{"compound": "CH3COH adsorbate on Pt(111)", "method": "rev-vdW-DF2", "shortest C–Pt bond length between adsorbate and surface [Å]": 1.92, "carbon–hydrogen bond length in the adsorbate [Å]": 1.10, "internal C-C bond length of the adsorbate [Å]": 1.49, "carbon–oxygen bond length in the adsorbate [Å]": 1.30, "oxygen–hydrogen bond length in the adsorbate [Å]": 1.02}